Simulation summary

An O atom (bonded to 2 In and 2 Zn; 3.44 Å from the defect) at interstitial H (charge -1; as H on metal; nearest metals Zn at 1.6 Å, In at 2.0 Å, Zn at 2.5 Å, Zn at 2.5 Å and Ga at 3.0 Å) in InGaZnO₄ in the amorphous state was studied in r2SCAN meta-GGA (remark: such values missed their lab check; a learned potential made the glass; usually not the lowest form at this charge), where its nuclear quadrupole coupling constant C_Q of ¹⁷O equals 2.14 MHz and its quadrupolar asymmetry equals 0.85.